Simulation summary

When interstitial H paired with Ta substituting for Cu in Cu (No. 225) (108-site supercell, 1.91 Å apart, sharing 3 host neighbours, H beside 3 Cu) is calculated with RPBE on rescaled r2SCAN geometries (remark: not checked against measurements), the binding energy (positive if they attract) is 0.010 eV.
When one In atom on free-standing pristine monolayer InSe is calculated with r2SCAN+rVV10 (remark: this method missed its lab check; may not be converged), the binding energy (at its deepest site, against the free atom, positive if bound) is 1.10 eV, the energy relative to the free atom (at the transition state for passing through) is 0.72 eV, the energy relative to bulk In (at its deepest site) is 1.54 eV and the energy relative to bulk In (at the transition state for passing through) is 3.37 eV.
When the reaction [C2H3O2]* + HfCp(NMe2)3 → NMe2* + [C2H3O2]Hf(C5H5)(NMe2)2 (HfCp(NMe2)3 = (cyclopentadienyl)tris(dimethylamido)hafnium) at a full inhibitor layer of acetic acid (bound by AcOH + NH2* → C2H3O2* + NH3; 4.3 per nm²) on amorphous Si3N4 surface with 4.3 NH2 nm⁻² and 4.3 NH nm⁻² (1.16 nm² cell, gas at 10 Pa) is calculated with transition-state theory on ωB97M-V//r2SCAN+rVV10 (remark: not checked against measurements; a higher saddle may lie on the way; its edge-sharing tetrahedra may be unusually reactive; one patch of a glass that a learned potential made; the slab has a lower form; with estimated vibrations), the log10 of the rate constant of the reaction from the adsorbed state in s⁻¹ (250 °C) is -18.1.
We ran ωB97M-V//r2SCAN+rVV10 on the reaction Hf* + 4 F* + 3 SiBr4(g) → Hf vacancy + HfFBr3(g) + 3 SiFBr3(g) at a top Hf atom (originally bonded to 6 F) on a-HfOF2 (1.39 nm² cell) (remark: r2SCAN+rVV10 missed its lab check on which materials etch; one site of one small amorphous model) and found that its overall reaction energy per atom removed is 2.02 eV.
We ran transition-state theory on HSE06-D3(BJ)//r2SCAN+rVV10 on the etch step (*O)2SiF2 + HBr(g) → (*O)SiBrF2 + *OH (HBr breaking the Si-O back bond; once the site has reacted with 1 HF) on α-cristobalite SiO2(101) surface with 4.9 single silanols/nm² (1.63 nm² cell) (remark: r2SCAN+rVV10 missed its lab check on barriers) and found that its log10 of the rate of crossing the barrier in s⁻¹ (from the gas at 1 Torr, per free site, 25 °C) is -17.2, its log10 of the rate of crossing the barrier in s⁻¹ (from the gas at 1 Torr, per free site, 250 °C) is -9.0, its log10 of the rate of crossing the barrier in s⁻¹ (from the gas at 1 Torr, per free site, 600 °C) is -4.6, its log10 of the rate constant of crossing the barrier in s⁻¹ (from the adsorbed state, 25 °C) is -14.3, its log10 of the rate constant of crossing the barrier in s⁻¹ (from the adsorbed state, 250 °C) is -3.0 and its log10 of the rate constant of crossing the barrier in s⁻¹ (from the adsorbed state, 600 °C) is 2.9.
We ran r2SCAN+rVV10 + harmonic transition-state theory on rescaled rev-vdW-DF2 geometries and vibrations on outward transport of oxygen atoms at the Mo3Si (110) facet terminated by silicon (the most weakly bound atom of an adsorbed layer of 4.4 O atoms/nm² (3 per cell), with the others left on the surface, from its most stable site up to 2.15 Å deep to that on the surface) (remark: not checked against measurements; a host atom moved far off its site; the saddle leads to a state with a displaced host atom) and found that its log10 of the rate constant in s⁻¹ (200 °C) is 11.7, its log10 of the rate constant in s⁻¹ (300 °C) is 11.9 and its log10 of the rate constant in s⁻¹ (400 °C) is 12.0.
We ran ωB97M-V//ωB97X-D3(BJ) on gaseous NbOCl2 (name: dichlorooxoniobium) (remark: not checked against measurements; a ground state's spin is unsure) and found that its adiabatic electron affinity is 2.16 eV and its anion vertical detachment energy is 2.44 eV.
When gas-phase ligand exchange between SiCl4 and SiH4 to form SiHCl3 and SiH3Cl is calculated with ωB97M-V//ωB97X-D3(BJ) (remark: not checked against measurements), the reaction enthalpy at 298 K is 1.3 kJ/mol, the Gibbs energy of reaction at 100 °C and 1 bar is -9.5 kJ/mol, the Gibbs energy of reaction at 200 °C and 1 bar is -12.4 kJ/mol, the Gibbs energy of reaction at 300 °C and 1 bar is -15.2 kJ/mol and the Gibbs energy of reaction at 400 °C and 1 bar is -18.0 kJ/mol.
We ran rev-vdW-DF2//r2SCAN+rVV10 on the reaction OctPO3H2 → C8H18O3P* + H* (by O-H scission, with the H going to the surface's N; OctPO3H2 = octylphosphonic acid) on clean (100)-oriented TiN surface (1.78 nm² cell) (remark: not checked against measurements) and found that its reaction energy (from the separated reactants to the adsorbed products) is -2.54 eV.
We ran CCSD(T)//ωB97X-D3(BJ) on the gas-phase dissociative ionization e⁻ + As(vinyl) → As + C2H3⁺ + 2 e⁻ (remark: not checked against measurements) and found that its thermochemical threshold energy at 0 K is 11.35 eV.
We ran r2SCAN-D4//ωB97X-D3(BJ) on the gas-phase dissociation SiEt(NMe2)3 → SiEt(NMe2)2 + NMe2 (remark: not checked against measurements) and found that its bond dissociation energy at 0 K is 3.76 eV.
When HfCl4 adsorbed on Ru(0001), with a full layer of H in fcc hollows (coverage 0.99 per nm², intact) is calculated with r2SCAN+rVV10 (remark: not checked against measurements), the adsorption energy (negative if bound) is -0.50 eV.